Simulation summary

| compound | space group | case | functional | remark | result |
|---|---|---|---|---|---|
| Ba4BiSe2 | I4_1/amd, #141 | neutral Se monovacancy (VSe), 28 atoms/cell | GGA-PBEsol | doubtful: the average over energy may be far from the value at the Fermi level itself, and can even change the other way | N(E) within ~0.4 eV of EF 0.762 states/eV per atom |
| Mg2Zn3S4Te | Cm, #8 | neutral interstitial Cu atom (Cu_i), 30-atom cell, μi = μi(pure element) | DFT-LDA | doubtful: it includes the strain energy of another functional's geometry | formation energy E_f 2.01 eV |
| MgMnVP2O8F2 | P-1, #2 | neutral O monovacancy (v_O) (site 3 of 4), 30 atoms/cell | r²SCAN | - | net magnetic moment of the simulation cell (spin only) 12 μB; highest spin magnetic moment among all atomic sites 3.996 μB |
| SrCaZnPAs | Cmc2_1, #36 | neutral Zn-on-P antisite (ZnP), 30-atom cell, μi = μi(pure element) | HSE | doubtful: it includes the strain energy of another functional's geometry | formation energy E_f 3.74 eV |